RPBE on r²SCAN geometries run on Ti2N (P4_2/mnm, tetragonal), Mo replacing Ti (Mo_Ti), rich limits set by the pure elements or spontaneous vacancies, ignoring other compounds (remark: not checked against measurements) finished: dissolution energy of Mo from bulk Mo (Ti-rich) = 1.24 eV, dissolution energy of Mo from bulk Mo (N-rich) = -0.54 eV
HSE06 on r²SCAN geometries run on an extra Cu atom in hydrogenated amorphous silicon nitride (SiN:H) with 20% H, charge 0, mean over cells' lowest sites (remark: not checked against measurements; the glass is a bond-switching model; the glass settled further in some cells; the guest binds to a flaw of the glass in some cells) finished: dissolution energy with respect to a free Cu atom = -1.00 eV
r²SCAN+rVV10 on rescaled r²SCAN geometries run on ScAl3 (Pm-3m, cubic), Ar bound to the Al vacancy, Ar next to 4 Sc and 8 Al, including the vacancy's formation, Ar taken from Ar gas, removed Al referred to the pure element (remark: not checked against measurements) finished: E_sol (no ZPE) = 5.69 eV, energy of solution corrected for zero-point vibrations using r2SCAN frequencies = 5.72 eV
r²SCAN on r²SCAN+rVV10 geometries run on amorphous Si36O75H6 cell representing SiO2 with one OH per six silicon atoms, one Ne atom, at one cell's lowest site, centred 3.15 Å from the nearest atom of the undisturbed glass, closest contact Ne to O 3.15 Å (remark: not checked against measurements; the glass is a bond-switching model) finished: incorporation energy E_inc (free-gas reference, negative means bound) = -0.08 eV
r2SCAN run on Ta4N5 (I4/m), Co on Ta's site (remark: not checked against measurements) finished: solution energy of Co relative to bulk Co and bulk Ta = 2.56 eV
PBE0-D3(BJ) on r²SCAN+rVV10 geometries run on OSG network (SiCOH) of composition Si30C10O55H30 with a third as many CH3 groups as silicon atoms, one Xe atom, at one cell's lowest site, centred 2.55 Å from the nearest atom of the undisturbed glass, closest contact Xe to H 3.04 Å (remark: not checked against measurements; the glass is a bond-switching model) finished: incorporation energy E_inc (free-gas reference, negative means bound) = -0.28 eV
RPBE on r²SCAN geometries run on Al2Cu (I4/mcm, tetragonal), In replacing Cu (In_Cu), rich limits set by the pure elements or spontaneous vacancies, ignoring other compounds (remark: not checked against measurements) finished: dissolution energy of In from bulk In (Cu-rich) = 1.88 eV, dissolution energy of In from bulk In (Al-rich) = 1.43 eV
PBEsol on r²SCAN geometries run on extra zinc atom in organosilicate glass (SiCOH) with one methyl group per three Si, charge +1, Fermi level at mid-gap, mean over cells' lowest sites (remark: not checked against measurements; the glass is a bond-switching model) finished: E_sol (ref. bulk Zn) = 2.61 eV, dissolution energy with respect to a free Zn atom = 1.03 eV
HSE06 on r²SCAN geometries run on interstitially incorporated Cu in amorphous SiO2, charge -1, Fermi level at mid-gap, mean over cells' lowest sites (remark: not checked against measurements; a learned potential made the glass) finished: dissolution energy with respect to a free Cu atom = 1.42 eV
RPBE on r²SCAN geometries run on TiSi2 (Fddd, orthorhombic), Mn replacing Si (Mn_Si), rich limits set by the pure elements or spontaneous vacancies, ignoring other compounds (remark: not checked against measurements) finished: dissolution energy of Mn from bulk Mn (Ti-rich) = 0.56 eV, dissolution energy of Mn from bulk Mn (Si-rich) = 1.33 eV
rev-vdW-DF2 on r²SCAN+rVV10 geometries run on Si36N22C28H54 model of a-SiCN:H at 39 at% H, one H2O molecule, at one cell's lowest site, centred 2.09 Å from the nearest atom of the undisturbed glass, closest contact H to N 1.90 Å (remark: not checked against measurements; the glass is a bond-switching model; for the intact gas, which may also react with the glass) finished: incorporation energy E_inc (free-gas reference, negative means bound) = -0.51 eV
PBEsol on r²SCAN geometries run on an extra Hf atom in amorphous TaN, relaxed from the largest voids, mean over sites (remark: not checked against measurements; a learned potential made the glass) finished: E_sol (ref. bulk Hf) = -1.34 eV
optB86b-vdW on r²SCAN geometries run on ZrN (Fm-3m, cubic), Si replacing N (Si_N), rich limits set by the pure elements or spontaneous vacancies, ignoring other compounds (remark: not checked against measurements) finished: dissolution energy of Si from bulk Si (Zr-rich) = 2.28 eV, dissolution energy of Si from bulk Si (N-rich) = 5.10 eV
RPBE on r²SCAN geometries run on Ta2AlC (P63/mmc), Cu on Al's site (remark: not checked against measurements) finished: solution energy of Cu relative to bulk Cu and bulk Al = 0.80 eV
r²SCAN on r²SCAN+rVV10 geometries run on hydrogenated amorphous silicon, with 10% H (modelled as H12Si108), one N2 molecule, at one cell's lowest site, centred 2.77 Å from the nearest atom of the undisturbed glass, closest contact N to Si 2.77 Å (remark: not checked against measurements; a learned potential made the glass; for the intact gas, which may also react with the glass) finished: incorporation energy E_inc (free-gas reference, negative means bound) = 0.71 eV
optB86b-vdW on r²SCAN geometries run on Al3Ti (I4/mmm, tetragonal), Ir replacing Ti (Ir_Ti), rich limits set by the pure elements or spontaneous vacancies, ignoring other compounds (remark: not checked against measurements) finished: dissolution energy of Ir from bulk Ir (Ti-rich) = 0.17 eV, dissolution energy of Ir from bulk Ir (Al-rich) = -1.45 eV